DFT results

perovskite SrTiO3 with 2 Nd for Sr and 1 Sr vacancy in 4 formula units (lowest arrangement found, stress-free, space group Cm, pseudocubic axes a ≤ b ≤ c) was studied in DFT (LDA) (remark: the same calculation in r2SCAN+rVV10 missed its lab check; the cell is polar, so this may be a frozen ferroelectric's response; omits the quantum motion that keeps real SrTiO3 non-polar), where its soft-mode frequency along the a axis equals 72 cm⁻¹, its soft-mode frequency along the b axis equals 51 cm⁻¹, its soft-mode frequency along the c axis equals 51 cm⁻¹, its soft-mode fraction of the ionic dielectric tensor component ε_ion,aa equals 0.36, its ratio of the soft-mode dielectric strength to the ionic permittivity along b equals 0.38 and its Δε_soft/ε_ion along c equals 0.16.
Within HSE06 on r²SCAN+rVV10 geometries, ZrO₂ (Pca2₁) doped with Ti at 6.25% of the cation sublattice (ε_xx = ε_yy = -2% referred to the polar phase's (001) plane, this phase's own lowest-energy orientation, one SQS realization, Zr₃₀Ti₂O₆₄) (remark: not checked against measurements) is found to have a theoretical E_gap (counting any defect levels) of 4.7 eV.
Within RPBE//r²SCAN+rVV10, the reaction Cl* + H* → HCl(g) (recombinative desorption) at the two atoms of one dimer (Ge-Cl and Sn-H) on otherwise unpassivated Ge(001)-(2×1) (lateral cell area of 2.56 nm²) (remark: not checked against measurements) is found to have an overall reaction energy, products separated of 0.91 eV, an E_rxn, adsorbed final state, no desorption of 0.96 eV and a ΔE_des of the gaseous product of -0.05 eV.
Within rev-vdW-DF2, SiI₂CH₂CHCH₂* on Si-terminated IrSi(011) (setting with b < a < c) (remark: some starts fell apart, so it may be short-lived) is found to have a net charge of the adsorbed species by Bader analysis of -0.74 e, a ΔΦ_ads at an area of 1.57 nm² per adsorbate of -0.36 eV and a highest adsorbate normal-mode frequency (harmonic approximation) of 2975 cm⁻¹.